Computed values

compound  symmetry  system  functional  vacuum work function [eV]
Ta4W3  I4/mmm  (107) surface  r2SCAN  4.87
Ni2N  Pnnm  (111) surface  r2SCAN  5.25
LaMg2Si2  P4/mmm, No. 123  (112) slab  r2SCAN  3.60
Fe6GaAl5  C2/m  (10-2) surface  r2SCAN  4.57
Pd3Bi2As  Cmc21  (100) surface  r2SCAN  4.08
Hf6Zr3N  Cmc21, No. 36  (130) slab  r2SCAN+rVV10  3.22
Y2GeAs  Cmcm  (111) surface  r2SCAN  3.53
Pd3Te8  R-3  (10-10) surface  r2SCAN+rVV10  4.80